aluminum bismuth oxide AlBiO4 [#154], cell parameters taken from AlSbO4 by PBE0@PBE => calculated band-gap energy 3.53 eV